Calculated properties

At the r²SCAN+rVV10 level, the band of the antisymmetric Hf-Cl stretch of Cl bonded to Hf (one mode per cell) at the reacting site before the step O-HfCl3* + NH3 → O-HfCl2(NH2)* + HCl (earlier: HfCl4 binds at O-H and loses Cl as HCl) on α-cristobalite SiO2(101) surface with 4.9 single silanol groups per nm² (1.6 nm² cell) (remark: not checked against measurements; less sure, as it couples to atoms that were held) shows an infrared intensity I_⊥ (per cell, field perpendicular to the surface plane) of 5.1 km/mol.

According to r²SCAN+rVV10, atomic N adsorbed on the clean ZrN(100) surface (coverage 0.73 per nm²) has an energy cost of deforming the surface to its adsorbed geometry of 2.04 eV, an interaction energy between the distorted adsorbate and distorted surface of -6.58 eV, a nonlocal dispersion contribution to the adsorption energy of -0.04 eV, an adsorption-induced change in zero-point energy of 0.09 eV and a highest-frequency harmonic mode of the adsorbate of 608 cm-1.

According to r²SCAN+rVV10 on rescaled r²SCAN geometries, Cl trapped at a vacancy of O in IrO2 [P42/mnm] (Cl next to 3 Ir and 5 O, including the vacancy's formation, Cl taken from HCl with release of H2, removed O referred to the pure element) (remark: not checked against measurements) has an E_sol (no ZPE) of 3.99 eV and a ZPE-corrected solution energy (ZPE from r2SCAN) of 4.02 eV.

According to RPBE on r²SCAN geometries, an K atom dissolved interstitially in amorphous Ta39Al14N47 (relaxed from the largest voids, mean over sites) (remark: the same calculation in r2SCAN missed its lab check; a learned potential made the glass; single hops understate the barrier to diffusion) has a lowest single-hop migration barrier of 2.59 eV and an E_sol at the TS of the minimum-barrier hop (vs. bulk K) of 4.96 eV.

At the DD-PBE0 on HSE06 geometries level, Nb on Hf's site next to a vacancy of O in monoclinic HfO2 [P21/c] (charge +2, spin 1/2, on the O site with 3 Hf at a mean 2.08 Å, about C1 symmetry, nucleus: Hf with 7 O at 2.04 to 2.27 Å, 3.42 Å from the atom with the most spin) (remark: hardly checked against measurements for such a metal; the isotropic part lacks core polarization) shows a Hf-177 isotropic HFCC of 11.5 MHz and an axial part (A∥ − A_iso)/2 of the ¹⁷⁷Hf hyperfine tensor of 0.45 MHz.

According to CCSD(T)//ωB97X-D3(BJ), gas-phase Co(CO)(NO)(N2) fragmentation yielding Co(CO)(NO) and N2 (remark: not checked against measurements; some of this molecule's thresholds have a large triples correction) has a ΔE_diss(0 K) of 0.82 eV.

At the HSE06 level, H_O (one H on an O site) in amorphous In-Ga-Zn oxide with In:Ga:Zn = 5:1:6 (mean over 6 sites with 2 In + 2 Zn around the site) (remark: a learned potential made the glass; not checked against measurements; in r2SCAN it would probably ionise first at some sites) shows an E_a,min of the single hop from H on metal to hydroxyl, q = +1 of 0.87 eV.

At the HSE06 level, interstitial Al in α-aluminum(III) oxide [R-3c, rhombohedral] (net spin 0 μB at charge -1 and 1 μB at charge -2, in a metastable form at charge -1) (remark: a lower electronic state was found; from an extrapolated curve; such barriers missed their lab check, and real ones can be far lower) shows a classical thermal barrier for electron capture from the 1D configuration-coordinate model, starting charge state -1 of 0.32 eV and an E_b (Marcus), electron capture, q = -1 of 0.25 eV.

According to rev-vdW-DF2, CH3NCH2 adsorbed on the Al-terminated Ni2Al3(10-11) surface has a change in zero-point vibrational energy (ZPVE) upon adsorption of 0.04 eV, a net charge of the adsorbed species by Bader analysis of -1.56 e, a ΔΦ upon adsorption (1 adsorbate per 1.21 nm²) of -0.18 eV and a harmonic ν_max of the adsorbate of 2961 cm-1.

According to RPBE, a manganese adatom on osmium (0001) (remark: the same calculation in r2SCAN+rVV10 missed its lab check on metal adatoms) has an E_ads (vs. isolated atom, negative = bound) of -3.316 eV.

According to r²SCAN ΔSCF on r²SCAN+rVV10 geometries, a surface F atom (bonded to Ti of the adsorbate; 0.4 Å above the adsorbate-free surface's top heavy atom) beside reacted Ti(NMe2)4 (split into C6H18FN3Ti (with F from the slab, with no bond to the surface) and C2H6N (on Si)) on Si(100)-(2×1), with one F on each dimer atom (coverage 0.85 per nm²) (remark: its lab check passed, but had no case like this; other products may be lower) has a F 1s BE (vs. E_vac of the adsorbate-free surface, one-point calibration to experiment) of 690.01 eV.

At the r²SCAN+rVV10 level, Sn_6 on Ru(0001) with every fcc hollow filled by H (lowest flat-lying form) shows a minimum Sn–Sn distance within the cluster of 3.05 Å, a nearest-neighbour distance to surface H of 2.06 Å, a net Bader charge of the cluster of 2.20 e, a Σm_Hirshfeld over the cluster atoms (spin only) of 0.0 μ_B and an adhesion energy relative to the free cluster frozen in its supported geometry (positive = bound) of 7.39 eV.

According to ωB97M-V/C-PCM//B3LYP-D4, aqueous HF2⁻ etching of the Si–Si bond in Si(NH2)3-SiH3, a cluster model of Si-rich nitride (3 further explicit waters, etchant at 1 mol/L, an alternative to the lowest path found, associative path) (remark: this method missed its lab check) has a ΔG‡ at 25 °C (maximum rise in G from the reactants or any prior minimum) of 80.0 kJ mol⁻¹.

At the r²SCAN on HSE06 geometries level, Hf on Al's site next to Mg on Al's site in wurtzite AlN [P63mc] (charge -1, spin 1/2, about Cs symmetry, nucleus: Mg with 4 N at 2.01 to 2.07 Å, part of the defect, 3.11 Å from the atom with the most spin) shows a C_Q(²⁵Mg) of 5.77 MHz and a N↑ − N↓ in the atom's Voronoi cell of 0.000 electrons.

At the PBEsol ΔSCF on r²SCAN geometries level, the Te-vacancy pair (Te_P–V_P) in zinc blende gallium monophosphide [F-43m, cubic] (charge 0, atom: Te with 4 Ga at 2.63 to 2.99 Å, part of the defect) (remark: such values missed their lab check, which had only other elements; one k-point can split like atoms by about 0.3 eV) shows a Te 3d binding energy minus that of tellurium substituting for phosphorus in charge state +1 of -0.47 eV.

According to GGA-PBEsol, the band of the Ga-O stretch of O bonded to Ga and Si (mixed with the symmetric Si-C stretch of CH3 bonded to Si; Si-O stretch of O bonded to Ga and Si; one mode per cell) at the reacting site before the step O-H* + O-SiMe2(NMe2)* → (O)2SiMe2* + HNMe2 (earlier: SiMe2(NMe2)2 binds at O-H and loses NMe2 as HNMe2) on a-InGaZnO4 surface at a coverage of 6.9 OH/nm² (1.2 nm² cell) (remark: not checked against measurements; one small patch, and a learned potential made the glass; rough, from few k-points) has an infrared band strength per cell, summed over the two in-plane axes of 94 km/mol.